Computed values

crystal & space group & system & functional & remark & result \\
\hline
MgPd$_{2}$Ga & Fm$\bar{3}$m, #225 & (110) surface plane, 6.5-Å-thick slab & r2SCAN & - & specific surface energy 1.12 J m⁻² \\
SnGe2SeTe2 & Cm & (010) surface, 6.3 Å film & PBEsol & - & specific surface energy 0.43 J m⁻² \\
Ga$_{4}$AlP$_{3}$Sb$_{2}$ & Cm, #8 & (010) surface plane, 8.1-Å-thick slab & HSEsol+SOC & - & EA 3.95 eV \\
ThCr2Si2-type ErFe₂Ge₂ (100) & I4/mmm & 5.9 Å thick film & PBEsol & doubtful & specific surface energy 1.83 J m⁻² \\
MgZn$_{2}$S$_{3}$ & P31m, #157 & neutral S-site vacancy (V$_\text{S}$) (next to 2 Mg and 2 Zn), periodic cell with 36 atoms & r2SCAN & - & average outward relaxation of the first-neighbor shell around the defect -0.320 Å; largest host-atom relaxation distance 0.527 Å \\
MgMnBi$_{2}$S$_{4}$Cl$_{2}$ & C2/m, #12 & neutral Cl self-interstitial (Cl$_\text{i}$), periodic cell with 30 atoms & r2SCAN & not the ground state & total spin magnetic moment of the cell 14 μ_B; maximum local spin moment 4.428 μ_B \\
TaWMo$_{4}$Al$_{2}$ & R$\bar{3}$m, #166 & - & PBEsol & - & density of states within about 0.2 eV of the Fermi energy 0.871 states/eV per atom; Voigt–Reuss–Hill shear modulus 67.85 GPa; isotropic Young's modulus in the Voigt–Reuss–Hill (VRH) scheme 185.0 GPa; elastic tensor component C$_{11}$ 351.0 GPa; elastic tensor component C$_{12}$ 176.1 GPa; elastic tensor component C$_{13}$ 149.4 GPa \\
Cu$_{2}$SnBr$_{6}$ & R$\bar{3}$, #148 & freestanding sheet, 3-layer & r2SCAN+D3(BJ) & - & EA 5.48 eV \\